We ran PET-OMAD-S (machine-learned potential) on Li4SrSe2Br2 (space group P4/mmm) (+0.75% uniaxial strain along [110]) and found that its energy difference ΔE with respect to the unstrained lattice is 0.160 meV atom⁻¹ and its stress along the uniaxial loading direction (positive for tension) is 0.276 GPa. When KLiBi₂O₆ (space group #155) (-1% [11̄00] uniaxial strain) is calculated with DFT-PBEsol, the energy difference ΔE with respect to the unstrained lattice is 0.662 meV atom⁻¹ and the stress along the uniaxial loading direction (positive for tension) is -1.375 GPa.